{"formula": "monoclinic Ga₃In₄Zn", "sg": "C2/m", "xc": "r2SCAN meta-GGA", "remark": "elastically unstable", "elastic constant C11 [GPa]": 68.2, "elastic constant C12 [GPa]": 39.4, "elastic constant C13 [GPa]": 41.3, "elastic constant C22 [GPa]": 54.2, "elastic constant C23 [GPa]": 38.3, "elastic constant C33 [GPa]": 53.5}
{"formula": "tetragonal Pd₈Ti", "sg": "I4/mmm", "xc": "r2SCAN meta-GGA", "elastic constant C11 [GPa]": 291, "elastic constant C12 [GPa]": 107, "elastic constant C13 [GPa]": 169, "elastic constant C33 [GPa]": 229, "elastic constant C44 [GPa]": 93.1, "elastic constant C66 [GPa]": 33.5}
{"formula": "monoclinic C₁₀H₁₂CuN₄O₄", "sg": "P2₁/c", "xc": "r²SCAN+rVV10", "elastic constant C44 [GPa]": 5.2, "elastic constant C55 [GPa]": 12.1, "elastic constant C66 [GPa]": 10.7, "elastic constant C15 [GPa]": -2.4, "elastic constant C25 [GPa]": 0.7, "elastic constant C35 [GPa]": -15.2}
{"formula": "tetragonal InAu₂CaBa", "sg": "I4̄m2", "xc": "r2SCAN meta-GGA", "elastic constant C11 [GPa]": 63.9, "elastic constant C12 [GPa]": 45.5, "elastic constant C13 [GPa]": 37.1, "elastic constant C33 [GPa]": 73.2, "elastic constant C44 [GPa]": 14.9, "elastic constant C66 [GPa]": 24.1}
{"formula": "orthorhombic Sn₃Sr₇N₂", "sg": "Cmmm", "xc": "r2SCAN meta-GGA", "elastic constant C44 [GPa]": 29.9, "elastic constant C55 [GPa]": 34.0, "elastic constant C66 [GPa]": 31.6}
{"formula": "monoclinic La₃Te₂S", "sg": "C2/m", "xc": "r²SCAN+rVV10", "elastic constant C11 [GPa]": 106, "elastic constant C12 [GPa]": 37.6, "elastic constant C13 [GPa]": 53.2, "elastic constant C22 [GPa]": 107, "elastic constant C23 [GPa]": 53.4, "elastic constant C33 [GPa]": 92.0}
{"formula": "cubic CuIrSc₂", "sg": "Fm3̄m", "xc": "r2SCAN meta-GGA", "elastic constant C11 [GPa]": 179, "elastic constant C12 [GPa]": 114, "elastic constant C44 [GPa]": 62.7}
{"formula": "monoclinic C₆H₄BrCu₂N₅", "sg": "Cc", "xc": "r²SCAN+rVV10", "elastic constant C46 [GPa]": 3.6}
{"formula": "cubic Ni₆Nd₃Si₂", "sg": "Im3̄m", "xc": "r2SCAN meta-GGA", "elastic constant C11 [GPa]": 177, "elastic constant C12 [GPa]": 82.6, "elastic constant C44 [GPa]": 71.4}
{"formula": "triclinic Al₃Ag₄", "sg": "P1̄", "xc": "r2SCAN meta-GGA", "elastic constant C45 [GPa]": 5.8, "elastic constant C46 [GPa]": 15.0, "elastic constant C56 [GPa]": 1.1}
{"formula": "rhombohedral Al₂Pt₄MgY", "sg": "R3̄m", "xc": "r2SCAN meta-GGA", "elastic constant C11 [GPa]": 241, "elastic constant C12 [GPa]": 124, "elastic constant C13 [GPa]": 103, "elastic constant C33 [GPa]": 152, "elastic constant C44 [GPa]": 54.1, "elastic constant C14 [GPa]": -13.4}
{"formula": "triclinic V₂HfMnO₆", "sg": "P1", "xc": "r²SCAN+U", "elastic constant C11 [GPa]": 310, "elastic constant C12 [GPa]": 165, "elastic constant C13 [GPa]": 129, "elastic constant C22 [GPa]": 308, "elastic constant C23 [GPa]": 130, "elastic constant C33 [GPa]": 255}
{"formula": "rhombohedral Co₄Fe₃", "sg": "R3m", "xc": "r2SCAN meta-GGA", "elastic constant C11 [GPa]": 366, "elastic constant C12 [GPa]": 134, "elastic constant C13 [GPa]": 95.8, "elastic constant C33 [GPa]": 392, "elastic constant C44 [GPa]": 89.5, "elastic constant C14 [GPa]": 37.4}
{"formula": "monoclinic PdAgP₂O₇", "sg": "C2", "xc": "r2SCAN meta-GGA", "elastic constant C11 [GPa]": 186, "elastic constant C12 [GPa]": 72.8, "elastic constant C13 [GPa]": 87.2, "elastic constant C22 [GPa]": 197, "elastic constant C23 [GPa]": 113, "elastic constant C33 [GPa]": 148}
{"formula": "monoclinic ZrOSCl₆", "sg": "P2₁/c", "xc": "r²SCAN+rVV10", "remark": "elastically unstable", "elastic constant C11 [GPa]": 18.0, "elastic constant C12 [GPa]": 3.6, "elastic constant C13 [GPa]": 4.7, "elastic constant C22 [GPa]": 13.2, "elastic constant C23 [GPa]": 5.4, "elastic constant C33 [GPa]": 17.1}
{"formula": "Sc6PSe3S2", "sg": "C2/m", "xc": "r2SCAN meta-GGA", "elastic constant C46 [GPa]": 22.5}
{"formula": "rhombohedral Zr₂MgN", "sg": "R3m", "xc": "r2SCAN meta-GGA", "elastic constant C11 [GPa]": 214, "elastic constant C12 [GPa]": 54.1, "elastic constant C13 [GPa]": 55.7, "elastic constant C33 [GPa]": 179, "elastic constant C44 [GPa]": 45.7, "elastic constant C14 [GPa]": 6.0}
{"formula": "SrCa3GeSi3", "sg": "Pmm2", "xc": "r2SCAN meta-GGA", "elastic constant C11 [GPa]": 114, "elastic constant C12 [GPa]": 28.4, "elastic constant C13 [GPa]": 26.6, "elastic constant C22 [GPa]": 98.7, "elastic constant C23 [GPa]": 30.5, "elastic constant C33 [GPa]": 86.0}
{"formula": "monoclinic AgPd₂Mg₈", "sg": "C2/m", "xc": "r2SCAN meta-GGA", "elastic constant C44 [GPa]": 29.4, "elastic constant C55 [GPa]": 11.8, "elastic constant C66 [GPa]": 40.9, "elastic constant C15 [GPa]": -12.5, "elastic constant C25 [GPa]": 11.1, "elastic constant C35 [GPa]": -1.4}
{"formula": "cotunnite (lead dichloride)", "xc": "r²SCAN+rVV10", "elastic constant C44 [GPa]": 11.9, "elastic constant C55 [GPa]": 6.5, "elastic constant C66 [GPa]": 25.6}
{"formula": "orthorhombic Bi₃InBa₃", "sg": "Cmce", "xc": "r²SCAN+rVV10", "elastic constant C11 [GPa]": 54.7, "elastic constant C12 [GPa]": 18.4, "elastic constant C13 [GPa]": 14.2, "elastic constant C22 [GPa]": 54.3, "elastic constant C23 [GPa]": 18.1, "elastic constant C33 [GPa]": 62.1}
{"formula": "monoclinic V₂P₃O₁₀", "sg": "P2₁/m", "xc": "r²SCAN+U", "elastic constant C44 [GPa]": 40.0, "elastic constant C55 [GPa]": 69.7, "elastic constant C66 [GPa]": 69.7, "elastic constant C15 [GPa]": 6.8, "elastic constant C25 [GPa]": 27.8, "elastic constant C35 [GPa]": -10.6}
{"formula": "TaTeCl9", "sg": "P-1", "xc": "r²SCAN+rVV10", "elastic constant C45 [GPa]": 1.1, "elastic constant C46 [GPa]": -0.3, "elastic constant C56 [GPa]": -0.3}
{"formula": "Ca4DyO(BO3)3", "sg": "Cm", "xc": "r2SCAN meta-GGA", "elastic constant C46 [GPa]": 5.1}
{"formula": "orthorhombic iron(II) selenate (FeSeO₄)", "sg": "Cmcm", "xc": "r²SCAN+U", "elastic constant C11 [GPa]": 177, "elastic constant C12 [GPa]": 54.8, "elastic constant C13 [GPa]": 57.8, "elastic constant C22 [GPa]": 93.0, "elastic constant C23 [GPa]": 37.8, "elastic constant C33 [GPa]": 76.0}
{"formula": "rhombohedral MnTeF₂", "sg": "R3̄m", "xc": "r²SCAN+U+rVV10", "remark": "elastically unstable", "elastic constant C11 [GPa]": 80.2, "elastic constant C12 [GPa]": 56.3, "elastic constant C13 [GPa]": 6.0, "elastic constant C33 [GPa]": 21.1, "elastic constant C44 [GPa]": -3.4, "elastic constant C14 [GPa]": 0.3}
{"formula": "HfZr3Zn4", "sg": "P4/mmm", "xc": "r2SCAN meta-GGA", "elastic constant C11 [GPa]": 156, "elastic constant C12 [GPa]": 98.3, "elastic constant C13 [GPa]": 98.6, "elastic constant C33 [GPa]": 156, "elastic constant C44 [GPa]": 81.1, "elastic constant C66 [GPa]": 80.9}
{"formula": "tetragonal Zn₄AuSc₅", "sg": "P4/mmm", "xc": "r2SCAN meta-GGA", "elastic constant C11 [GPa]": 129, "elastic constant C12 [GPa]": 67.5, "elastic constant C13 [GPa]": 67.5, "elastic constant C33 [GPa]": 127, "elastic constant C44 [GPa]": 71.1, "elastic constant C66 [GPa]": 72.7}
{"formula": "monoclinic TiScLa₂S₆", "sg": "P2₁/c", "xc": "r2SCAN meta-GGA", "elastic constant C46 [GPa]": 2.8}
{"formula": "orthorhombic CoNaRb₂F₆", "sg": "Immm", "xc": "r²SCAN+U", "elastic constant C11 [GPa]": 86.5, "elastic constant C12 [GPa]": 31.2, "elastic constant C13 [GPa]": 27.9, "elastic constant C22 [GPa]": 85.4, "elastic constant C23 [GPa]": 28.4, "elastic constant C33 [GPa]": 89.9}
{"formula": "monoclinic Ni₃La₄C₅", "sg": "C2/m", "xc": "r2SCAN meta-GGA", "elastic constant C11 [GPa]": 186, "elastic constant C12 [GPa]": 48.5, "elastic constant C13 [GPa]": 96.0, "elastic constant C22 [GPa]": 164, "elastic constant C23 [GPa]": 47.0, "elastic constant C33 [GPa]": 124}
{"formula": "Sc4S3", "sg": "Cmmm", "xc": "r2SCAN meta-GGA", "elastic constant C11 [GPa]": 150, "elastic constant C12 [GPa]": 48.7, "elastic constant C13 [GPa]": 73.4, "elastic constant C22 [GPa]": 199, "elastic constant C23 [GPa]": 39.7, "elastic constant C33 [GPa]": 163}